First-principles data

We ran PBEsol on intermetallic VPtNi (C2/c) (under biaxial strain of +1.2% in the (001) plane) and found that its maximum first-shell Pt–neighbour separation r_max is 2.735 Å and its ε_⊥ (normal to the (001) plane) is -0.765 %.
When lithium chromium oxide (Li2Cr3O7) (P21/m) is calculated with PBE+U, the largest on-site spin moment is 2.250 Bohr magnetons.